Simulation summary

Task: estimate the B2GP-PLYP-D3(BJ)//ωB97X-D3(BJ) result for gaseous SiHCl2Br (name: bromodichlorosilane).
Answer: vertical IP 11.21 eV and IE_ad 10.74 eV

Task: estimate the B2GP-PLYP-D3(BJ)//ωB97X-D3(BJ) result for gaseous Te(SiH3)Cl (name: chloro(silyl)tellurium) (remark: not checked against measurements).
Answer: vertical IP 8.60 eV, IE_ad 8.40 eV, VEA 0.76 eV, adiabatic electron affinity 1.86 eV and vertical detachment energy (VDE) of the anion 2.93 eV

Task: estimate the CCSD(T)//ωB97X-D3(BJ) result for gaseous MoCl2(NCMe) (name: (acetonitrile)dichloromolybdenum) (remark: not checked against measurements).
Answer: vertical IP 8.47 eV, IE_ad (rearranged cation structure) 7.57 eV and VEA 1.41 eV

Q: What does CCSD(T)//ωB97X-D3(BJ) give for gaseous MoH2Cl4 (name: tetrachlorodihydridomolybdenum) (remark: not checked against measurements; the neutral has a lower form)?
A: The vertical IP is 10.25 eV, the adiabatic ionization energy (AIE) with the cation as a loose complex of fragments is 7.27 eV, the VEA is 3.39 eV and the adiabatic EA with rearrangement of the anion is 4.00 eV.

Task: estimate the PBE0-D3(BJ)//ωB97X-D3(BJ) result for gaseous Ga(OAc)2 (name: bis(acetato)gallium) (remark: not checked against measurements).
Answer: vertical IP 8.03 eV, IE_ad 6.43 eV, VEA 1.17 eV, adiabatic EA with rearrangement of the anion 2.25 eV and anion VDE (rearranged anion structure) 3.67 eV

Q: What does B2GP-PLYP-D3(BJ)//ωB97X-D3(BJ) give for gaseous GeMeF2 (name: difluoro(methyl)germanium) (remark: not checked against measurements)?
A: The vertical IP is 9.43 eV, the IE_ad is 8.24 eV, the VEA is 1.77 eV, the adiabatic electron affinity is 2.45 eV and the vertical detachment energy (VDE) of the anion is 2.92 eV.

Q: What does PBE0-D3(BJ)//ωB97X-D3(BJ) give for gaseous CuCl2 (name: copper dichloride)?
A: The vertical IP is 11.01 eV.

Task: estimate the CCSD(T)//ωB97X-D3(BJ) result for gaseous CCl3Br (name: bromotrichloromethane).
Answer: vertical IP 10.93 eV

Q: What does r2SCAN-D4//ωB97X-D3(BJ) give for gaseous SnCl3(NCO) (name: trichloro(isocyanato)tin) (remark: not checked against measurements)?
A: The vertical IP is 10.88 eV, the IE_ad is 10.64 eV, the VEA is 1.29 eV, the adiabatic electron affinity is 2.66 eV and the vertical detachment energy (VDE) of the anion is 3.82 eV.

Task: estimate the ωB97M-V//ωB97X-D3(BJ) result for gaseous TaCl(OH) (name: chloro(hydroxo)tantalum) (remark: not checked against measurements; a ground state's spin is unsure).
Answer: vertical IP 7.54 eV, IE_ad 7.20 eV, VEA 1.20 eV, adiabatic electron affinity 1.23 eV and vertical detachment energy (VDE) of the anion 1.26 eV

Task: estimate the PBE0-D3(BJ)//ωB97X-D3(BJ) result for gaseous Sc(OH)3 (name: trihydroxoscandium) (remark: not checked against measurements).
Answer: vertical IP 10.24 eV, IE_ad 9.85 eV, adiabatic electron affinity 0.31 eV and vertical detachment energy (VDE) of the anion 0.60 eV

Task: estimate the r2SCAN-D4//ωB97X-D3(BJ) result for gaseous SiClBr2I (name: dibromochloroiodosilane) (remark: this method's mean absolute error is over its lab check's limit).
Answer: vertical IP 9.59 eV

Q: What does CCSD(T)//ωB97X-D3(BJ) give for gaseous Si(CF3)F2 (name: difluoro(trifluoromethyl)silicon) (remark: not checked against measurements)?
A: The vertical IP is 10.19 eV, the IE_ad is 8.90 eV, the VEA is 1.93 eV and the vertical detachment energy (VDE) of the anion is 3.49 eV.

Task: estimate the ωB97M-V//ωB97X-D3(BJ) result for gaseous SeHI (name: hydridoiodoselenium) (remark: not checked against measurements).
Answer: vertical IP 8.96 eV, IE_ad 8.93 eV and adiabatic electron affinity 1.92 eV

Task: estimate the ωB97M-V//ωB97X-D3(BJ) result for gaseous SnHCl2 (name: dichlorohydridotin) (remark: not checked against measurements).
Answer: vertical IP 9.21 eV, IE_ad 8.21 eV, VEA 2.52 eV, adiabatic electron affinity 3.25 eV and vertical detachment energy (VDE) of the anion 3.71 eV

Task: estimate the CCSD(T)//ωB97X-D3(BJ) result for gaseous TiClBr2 (name: dibromochlorotitanium) (remark: a large triples correction).
Answer: vertical IP 8.81 eV

Q: What does CCSD(T)//ωB97X-D3(BJ) give for gaseous SbOF3 (name: trifluorooxoantimony) (remark: not checked against measurements)?
A: The vertical IP is 12.28 eV, the IE_ad is 11.62 eV, the VEA is 1.52 eV, the adiabatic electron affinity is 2.64 eV and the vertical detachment energy (VDE) of the anion is 4.14 eV.

Task: estimate the CCSD(T)//ωB97X-D3(BJ) result for gaseous InHMe2 (name: hydridodimethylindium) (remark: not checked against measurements).
Answer: vertical IP 9.37 eV, IE_ad 8.40 eV, adiabatic electron affinity 0.33 eV and vertical detachment energy (VDE) of the anion 0.99 eV

Task: estimate the ωB97M-V//ωB97X-D3(BJ) result for gaseous NiCl (name: nickel monochloride) (remark: not checked against measurements; an electronic state is unsure; not a one-electron transition, so may not be a spectrum's first strong band).
Answer: vertical IP 9.26 eV and VEA 1.29 eV

Task: estimate the r2SCAN-D4//ωB97X-D3(BJ) result for gaseous NHBr (name: bromohydridonitrogen) (remark: not checked against measurements).
Answer: vertical IP 10.40 eV, VEA 1.04 eV, adiabatic electron affinity (anion is a weakly bound complex of fragments) 1.51 eV and VDE of the anion (dissociated into weakly bound fragments) 3.78 eV

Q: What does PBE0-D3(BJ)//ωB97X-D3(BJ) give for gaseous SnO2 (name: tin dioxide) (remark: not checked against measurements)?
A: The vertical IP is 10.78 eV, the IE_ad is 10.68 eV, the VEA is 1.30 eV, the adiabatic electron affinity is 2.34 eV and the vertical detachment energy (VDE) of the anion is 3.07 eV.

Q: What does ωB97M-V//ωB97X-D3(BJ) give for gaseous MoH(CO) (name: carbonylhydridomolybdenum) (remark: not checked against measurements)?
A: The vertical IP is 7.83 eV, the IE_ad is 6.98 eV and the VEA is 0.67 eV.

Q: What does ωB97M-V//ωB97X-D3(BJ) give for gaseous CdO (name: cadmium monoxide) (remark: not checked against measurements; spin-contaminated; the neutral has a lower form)?
A: The vertical IP is 8.44 eV, the IE_ad is 8.41 eV and the adiabatic electron affinity is 2.05 eV.

Q: What does PBE0-D3(BJ)//ωB97X-D3(BJ) give for gaseous HfCl3(OiPr) (name: trichloro(isopropoxo)hafnium) (remark: not checked against measurements)?
A: The vertical IP is 10.52 eV, the IE_ad is 9.94 eV, the adiabatic electron affinity is 0.58 eV and the vertical detachment energy (VDE) of the anion is 2.03 eV.

Q: What does PBE0-D3(BJ)//ωB97X-D3(BJ) give for gaseous InMe2(nPr) (name: dimethyl(propyl)indium) (remark: not checked against measurements)?
A: The vertical IP is 8.35 eV, the IE_ad is 7.39 eV, the adiabatic electron affinity is 0.26 eV and the vertical detachment energy (VDE) of the anion is 0.97 eV.

Q: What does PBE0-D3(BJ)//ωB97X-D3(BJ) give for gaseous IrO3 (name: iridium trioxide) (remark: not checked against measurements; the double hybrid and the other functionals disagree)?
A: The vertical IP is 10.91 eV, the IE_ad is 10.69 eV and the vertical detachment energy (VDE) of the anion is 3.46 eV.

Q: What does PBE0-D3(BJ)//ωB97X-D3(BJ) give for gaseous AlMe(SH) (name: methyl(sulfanyl)aluminium) (remark: not checked against measurements)?
A: The vertical IP is 7.58 eV, the IE_ad is 6.76 eV, the VEA is 0.94 eV, the adiabatic electron affinity is 1.31 eV and the vertical detachment energy (VDE) of the anion is 1.61 eV.

Task: estimate the ωB97M-V//ωB97X-D3(BJ) result for gaseous TaCl4(OAc) (name: (acetato)tetrachlorotantalum) (remark: not checked against measurements).
Answer: vertical IP 11.12 eV, IE_ad 9.99 eV, VEA 2.19 eV, adiabatic electron affinity 2.48 eV and vertical detachment energy (VDE) of the anion 2.79 eV

Task: estimate the B2GP-PLYP-D3(BJ)//ωB97X-D3(BJ) result for gaseous TeMe(SMe) (name: (methanethiolato)(methyl)tellurium) (remark: not checked against measurements).
Answer: vertical IP 8.08 eV, IE_ad 7.58 eV, adiabatic electron affinity 0.58 eV and vertical detachment energy (VDE) of the anion 1.46 eV

Task: estimate the PBE0-D3(BJ)//ωB97X-D3(BJ) result for gaseous RuCl(CO)3 (name: tricarbonylchlororuthenium) (remark: not checked against measurements).
Answer: vertical IP 9.14 eV, IE_ad 8.03 eV, VEA 2.43 eV, adiabatic electron affinity 2.78 eV and vertical detachment energy (VDE) of the anion 3.57 eV

Task: estimate the PBE0-D3(BJ)//ωB97X-D3(BJ) result for gaseous Mg(NH2)(NEtMe) (name: amido(ethylmethylamido)magnesium) (remark: not checked against measurements).
Answer: vertical IP 7.25 eV, IE_ad 6.98 eV, adiabatic electron affinity 0.35 eV and vertical detachment energy (VDE) of the anion 0.97 eV

Q: What does B2GP-PLYP-D3(BJ)//ωB97X-D3(BJ) give for gaseous Hf(SiH3)4 (name: tetrakis(silyl)hafnium) (remark: not checked against measurements)?
A: The vertical IP is 8.93 eV, the IE_ad (rearranged cation structure) is 6.89 eV, the VEA is 1.81 eV, the adiabatic electron affinity is 2.09 eV and the vertical detachment energy (VDE) of the anion is 2.29 eV.